Simulation summary

LC-ωPBE-D3(BJ)/SMD//B3LYP-D4 predicts that the aqueous cleavage of the Si-N bond of SiH(OH)2-NHSiH3 (a cluster model of silicon nitride) by HF2⁻ (3 further explicit waters, etchant at 1 mol/L, associative path) (remark: this method missed its lab check; the change with temperature is unreliable; ωB97M-V's Si-N barriers are far below those from measured etch rates) has a log10 of the Eyring rate constant per bond (s⁻¹) at 80 °C and 1 M etchant of 2.5.

ωB97M-V/C-PCM//B3LYP-D4 predicts that the wet-chemical oxidation of silicon by an aqueous HCl/H2O2 mixture as modeled at the Si-Si bond of the Si(SiH3)F2-SiH3 cluster (stepwise oxidation mechanism, with 3 additional explicit waters, etchant as a preformed complex at 1 M) (remark: this method missed its lab check; the change with temperature is unreliable) has a log₁₀(k_TST/s⁻¹) per bond (80 °C, [preassociated etchant] = 1 M) of -1.6.